First-principles data

the aqueous conversion of [Ti(C4H5O6)(OH)2(H2O)2]⁺ (distorted octahedral, singlet, ligand bound by 1 alcohol O and 1 alcohol OH, protonated at carboxyl O ×2 and coordinated alcohol O) to [Ti(C4H4O6)(OH)(H2O)3]⁺ (octahedral, singlet, ligand bound by 1 alcohol O and 1 carboxyl O, protonated at alcohol O and carboxyl O), balanced by liquid water; ligand, in any protonation state: L-tartrate by LC-ωPBE-D3(BJ)/SMD//B3LYP-D4 with no outer waters (remark: not checked against measurements) => standard-state Gibbs free energy change (25 °C) -3.3 kJ mol⁻¹
magnesium oxide (MgO) in Fm-3m, Ti(Mg), charge 0, spin 1, about C2h symmetry, nucleus: Ti with 6 O at 2.14 to 2.19 Å, part of the defect and with the most spin by r2SCAN on HSE06 geometries (remark: transition-metal guests' couplings missed their lab check; the orbital term is left out, and may be large; in a test radical the isotropic part was over 25% off the all-electron value) => dipolar hyperfine constant T for ⁴⁷Ti (A∥ = a_iso + 2T) -6.78 MHz
3C-SiC, B(Si)-C(Si) complex, 3C polytype, charge 0, Cs symmetry, local vibrational mode: the 3rd highest of 6, mostly of atoms other than the defect's C and B, in a phonon gap by RPBE at r2SCAN's lattice (remark: its lab check passed, but had no case like this) => harmonic frequency ω 703 cm^-1
polar orthorhombic (Pca21) ZrO2 with Ti on 12.5% of the cation sites, biaxially strained (-2%) (001) film, single Zr28Ti4O64 SQS, coherent polarization reversal through the tetragonal structure by DFT (LDA) (remark: not checked against measurements) => barrier height for polarization switching 44.8 meV per formula unit, end-point energy difference of the switching path (final minus initial) at fixed dopant arrangement 2.5 meV per formula unit, ferroelectric polarization Ps along c, half of the total reversal 2P_s 64.7 μC cm⁻²
rhombohedral LaAlO3 in R-3c, Si(Al)-V(O) complex, minimum-energy configuration at every charge state by hybrid DFT (HSE06) (remark: rough, as the host's stress is far from linear; the pair may not be bound; not checked against measurements) => relaxation volume at charge +3, Fermi level at the top of the valence band -1.1 Å3, ΔV_rel (q = +3, EF = EC) -5.4 Å3, strain derivative of the defect formation energy, dE_f/dε, for biaxial tension in the (001) plane, q = +3, EF at the VBM 50 meV/%, strain derivative of the defect formation energy for uniaxial stress along [100] (tensile strain positive), charge state +3, EF at the VBM, minimum over defect orientations -3 meV/%, formation energy change per unit tensile strain under [100] uniaxial stress, highest value over orientations, q = +3, EF at the valence band maximum 19 meV/%
wurtzite AlN, Zn(Al)-H(i) complex, charge -1, spin 1/2, about Cs symmetry, nucleus: N with 4 Al at 1.87 to 1.92 Å and 1 H at 2.14 Å, 2.14 Å from the atom with the most spin by hybrid DFT (HSE06) (remark: this charge is never the stable one) => spin-up minus spin-down p occupation in the atom's PAW sphere 0.037 electrons
gas-phase ligand exchange between InH(CH3)2 and SiH4 to form InH2(CH3) and SiH3CH3 by ωB97X-D3(BJ) => first reactant's reacting In–C bond length 2.15 angstrom, Mayer bond index for the In-C bond that reacts in the first reactant 1.02, In partial charge in the first reactant (Hirshfeld scheme) 0.55 e, length of the reacting Si–H bond in the second reactant 1.48 angstrom, Mayer bond order of the reacting Si-H bond in the second reactant 0.96, Hirshfeld partial charge on the Si atom of the second reactant 0.29 e
Ge(100)-(2×1), with one H on each dimer atom, etch step (*Ge)GeBr3 → *GeBr + GeBr2(g) (GeBr2 leaving; once the site has reacted with 2 HBr), 1.28 nm² cell by HSE06-D3(BJ)//r2SCAN+rVV10 (remark: its k-points omit Γ, so the gap may be too wide) => theoretical electronic gap of the starting thin slab model, counting surface states 1.73 eV, highest occupied level of the slab relative to the vacuum level before reaction -5.65 eV, lowest unoccupied level of the slab relative to the vacuum level before reaction -3.92 eV
paraguanajuatite (Bi2Se3), F(Se), Wyckoff 6c, CN = 3 (Bi), d_avg = 2.85 Å, growth conditions minimizing the formation energy, with μ_F − μ_F(element) = -3.57 eV and μ_Se − μ_Se(element) = -0.73 eV by r2SCAN+rVV10 with HSE06 band edges + a hydrogenic model with r2SCAN's band mass (remark: not checked against measurements) => formation energy in the 0 charge state with the Fermi level at the valence band maximum 1.01 eV
amorphous In-Ga oxide (In:Ga = 1:5), O atom (neighbours Ga at 1.88 Å (which has 5 O), Ga at 1.89 Å (5 O), Ga at 1.98 Å (4 O); 2.93 Å from the defect) at an O vacancy (charge 0; the missing O was bonded to 3 Ga; nearest metals Ga at 1.4 Å, Ga at 1.7 Å, Ga at 2.8 Å, Ga at 3.1 Å and Ga at 3.3 Å) by DFT (r2SCAN) (remark: not checked against measurements; a learned potential made the glass; includes a lasting rearrangement of the glass; with the core hole its sign may differ) => O 1s binding energy shift in the initial-state approximation, relative to the O mean in the pristine film -0.89 eV, ΔEB(O 1s, initial state) with respect to the same site in the defect-free cell -0.47 eV
Ni(Me-amd) adsorbed on Si-terminated NiSi2(111) precovered with 15.6 Ni per nm², 1.15 nm² cell, Me-amd: N,N'-dimethylacetamidinate by optB88-vdW//rev-vdW-DF2 (remark: the same calculation in rev-vdW-DF2 missed its lab check on clean surfaces) => formation energy referenced to solid Ni and gas-phase CH4, NH3 and H2 3.32 eV, change in adsorbate binding energy from the clean surface (positive = weakened, negative = strengthened) 1.08 eV
α-cristobalite SiO2(101) surface with 4.9 single silanol groups per nm², C atom (bonded to 2 H, N and C; one of 6 alike) of intact adsorbed Al(NEt2)3, surface coverage 0.61 nm⁻² by PBEsol ΔSCF on r2SCAN+rVV10 geometries (remark: its lab check passed, but had no case like this; at best metastable, as a reacted form is lower) => C 1s core-level binding energy (CLBE, from the surface's pre-adsorption vacuum level, aligned to one measured peak) 290.77 eV
orthorhombic Sb2S3, P(i) by hybrid DFT (HSE06) => distance between P and its nearest neighbor S in the +5 charge state 1.98 angstrom, distance between P and its nearest neighbor S in the +3 charge state 2.05 angstrom, distance between P and its nearest neighbor S in the +1 charge state 2.07 angstrom, distance between P and its nearest neighbor S in the -1 charge state 2.03 angstrom, distance between P and its nearest neighbor S in the -3 charge state 2.06 angstrom
m-ZrO2, Al(Zr)-C(O) complex, charge +1, on the O site with 3 Zr at 2.05 to 2.16 Å, atom: Zr with 6 O at 2.05 to 2.31 Å and 1 C at 2.39 Å, 2.2 Å from the defect by DFT (r2SCAN) => Zr Bader charge q (ground state) 2.51 e, shift in the QTAIM atomic charge of Zr from its value in the defect-free crystal -0.15 e
Mg atom inserted into amorphous TaB2, seeded in the largest open-volume sites and relaxed, site-averaged by DFT (r2SCAN) (remark: not checked against measurements; a learned potential made the glass) => heat of solution relative to bulk Mg 1.32 eV
Ga substituting for Hf near the a-HfO2/a-InGa3Zn2O8 interface, 5.8 Å into the amorphous HfO2 from interface 2, at a site bonded to 7 O, Fermi level at the VBM of amorphous InGa3Zn2O8, against α-Ga and hcp Hf by hybrid DFT (HSE06) (remark: one site in one model; includes a wider rearrangement of the stack; a hybrid's energy for a metal is a doubtful reference; not checked against measurements) => formation energy, charge state -1 7.90 eV
rock salt AlN with Ga on 16.7% of the cation sites and Lu on 16.7% of the cation sites, stress-free, one quasi-random Al32Ga8Lu8N48 cell by DFT (LDA) (remark: the same calculation in r2SCAN+rVV10 missed its lab check) => total energy difference with respect to the wurtzite phase 274.6 meV per formula unit
gallium arsenide (GaAs) in F-43m, Li interstitial at the Ga-core 30° Shockley partial dislocation, Burgers vector 1/6⟨112⟩, line along ⟨110⟩, glide plane (111), core structure: glide set, with its core atoms paired along the line, one defect per 16.0 Å of line by HSE06 on r2SCAN geometries (remark: not checked against measurements) => equilibrium charge state q at the dislocation core for EF = E_VBM + Eg/2 1 e, most stable charge state in the bulk with the Fermi level at mid-gap 1 e
zinc blende GaN co-doped with 25% Zn and 25% Ge on the cation sites, zero external stress, random alloy modelled by one Ga24Zn12Ge12N48 SQS by HSE06 on r2SCAN+rVV10 geometries (remark: not checked against measurements) => VBM relative to wurtzite, aligned at the anions -0.09 eV, ΔCBM vs. wurtzite, anion alignment -0.07 eV
the gas-phase abstraction Ir(MeCp)(chd) + F → Ir(cyclo[CH2CHCHCHCHCH])(MeCp) + HF, chd: 1,3-cyclohexadiene by ωB97M-V//ωB97X-D3(BJ) (remark: this method missed its lab check on transition metals' reaction enthalpies) => enthalpy change from reactants to products at 298 K -184.3 kJ mol⁻¹, reaction Gibbs free energy (T = 100 °C, p = 1 bar) -193.6 kJ mol⁻¹, reaction Gibbs free energy (T = 200 °C, p = 1 bar) -196.4 kJ mol⁻¹, reaction Gibbs free energy (T = 300 °C, p = 1 bar) -199.4 kJ mol⁻¹, reaction Gibbs free energy (T = 400 °C, p = 1 bar) -202.5 kJ mol⁻¹
monoclinic (P21/c) ZrO2 with Eu on 12.5% of the cation sites and compensating vacancies on 3.12% of the O sites, stress-free, one quasi-random Zr28Eu4O62 cell by DFT (LDA) (remark: not checked against measurements) => average high-frequency dielectric constant ε∞ 5.14
the reaction Mo(CO)6* → Mo(CO)5* + CO* on Mo(321) precovered with 10.8 H per nm², 1.67 nm² cell by r2SCAN+rVV10//rev-vdW-DF2 (remark: the same calculation in rev-vdW-DF2 missed its lab check on clean surfaces' barriers; the saddle has no imaginary mode on a rigid slab) => transition-state energy referenced to the vapor-phase reactant -4.12 eV
germanium-silicon bond oxidation by an aqueous etchant of H2O2 plus HF in the GeH2(OH)-SiH3 cluster used to model SiGe, 3 additional explicit water molecules, 1 M preassociated etchant, stepwise oxidation by ωB97M-V/C-PCM//B3LYP-D4 (remark: this method missed its lab check; no saddle was found, so a constrained structure stands in for it) => free energy of the Si–F bond-forming transition state TS1 relative to the isolated reactants at 25 °C 85.8 kJ mol⁻¹
cubic diamond (C), Mg(C)-Mg(C) complex, charge -2, atom: C with 3 C at 1.48 to 1.59 Å and 2 Mg at 1.82 to 2.28 Å, 1.8 Å from the defect by HSE06 ΔSCF on r2SCAN geometries (remark: such values missed their lab check; one k-point can split like atoms by about 0.3 eV) => EB(C 1s) − EB(C 1s, perfect crystal) -3.78 eV
N on O's site near the interface of amorphous Al2O3 on amorphous InGaZn4O7, 0.3 Å into the amorphous Al2O3 from interface 1, at a site bonded to 1 Al + 1 Ga + 2 Zn by hybrid DFT (HSE06) (remark: one site in one model; this method missed its lab check) => 14N isotropic hyperfine interaction at the main spin-bearing atom, charge state +4 51.4 MHz
gaseous HfCp2(OH), name: bis(cyclopentadienyl)(hydroxo)hafnium by G0W0@ωB97X-D3(BJ)//ωB97X-D3(BJ) (remark: not checked against measurements) => binding energy of occupied level 13 counted down from the HOMO, degenerate levels counted once 17.5 eV, binding energy of occupied level 14 counted down from the HOMO, degenerate levels counted once 17.9 eV, binding energy of occupied level 15 counted down from the HOMO, degenerate levels counted once 22.5 eV, binding energy of occupied level 16 counted down from the HOMO, degenerate levels counted once 26.8 eV, binding energy of occupied level 17 counted down from the HOMO, degenerate levels counted once 28.8 eV, binding energy of occupied level 18 counted down from the HOMO, degenerate levels counted once 38.7 eV
amorphous In-Zn oxide (In:Zn = 1:3), O atom (bonded to 1 In and 3 Zn at 2.01 to 2.07 Å), defect-free, quenched sample 6 by HSE06 on r2SCAN geometries (remark: such values missed their lab check; a learned potential made the glass) => ¹⁷O quadrupolar coupling constant C_Q 3.40 MHz
reaction SiCl* + H* → HCl* + Si* on Si-terminated tetragonal WSi2(112) precovered with 14.5 O per nm², simulation cell of 1.24 nm² in the surface plane by harmonic transition-state theory on optB88-vdW//rev-vdW-DF2 (remark: the same calculation in rev-vdW-DF2 missed its lab check on clean surfaces' barriers; the surface itself rearranges; the layer rearranges into a higher form than its reference, and a lower one may exist; the layer rearranges into a lower form than its reference; the layer has a lower arrangement that the search missed; the barrier may be too high, as the path starts above the reactants' lowest state; may include a further rebuilding of the surface; may be too fast, as any rise to the separated fragments isn't counted) => log10 of the site-normalized forward rate constant in s⁻¹ at unit coverages, 200 °C -9.9, log10 of the site-normalized forward rate constant in s⁻¹ at unit coverages, 300 °C -5.9, log10 of the site-normalized forward rate constant in s⁻¹ at unit coverages, 400 °C -3.0
transition state of the gas-phase protolysis Pt(CH3)2(cod) + H2O2 → Pt(CH3)(OOH)(cod) + CH4, singlet path; cod: 1,5-cyclooctadiene by ωB97X-D3(BJ) => modulus of the imaginary frequency ω‡ 1289 cm^-1, net Hirshfeld charge on the first reactant moiety 0.23 e
amorphous In-Ga-Zn oxide (In:Ga:Zn = 2:1:2), Zn atom (with a share of the trapped electrons; neighbours O at 1.97, 2.03 and 2.11 Å; nearest metal In at 2.71 Å; 2.46 Å from the defect) at an O vacancy holding one H (charge -1; as H on metal; the missing O was bonded to 1 Ga and 3 Zn; nearest metals Zn at 1.7 Å, Ga at 2.1 Å, Zn at 2.5 Å, Zn at 2.8 Å and In at 2.8 Å) by DFT (r2SCAN) (remark: a learned potential made the glass; it may ionize in a larger cell; metals trap two of the electrons, and in HSE06 such forms are almost never as stable as charge +1) => change in atomic-sphere s occupancy Δns (same atom, with the defect minus without) 0.06
an extra P atom in amorphous W2C, relaxed from the largest voids, mean over sites by DFT (r2SCAN) (remark: this method missed its lab check; a learned potential made the glass; the glass settled further at some sites; single hops understate the barrier to diffusion) => minimum single-hop barrier 1.66 eV
zinc-blende ZnSe in F-43m, Al(Zn)-Li(Zn) complex, charge 0, atom: Al with 4 Se at 2.37 to 2.42 Å, part of the defect by DFT (r2SCAN) => Al Bader charge q (ground state) 2.17 e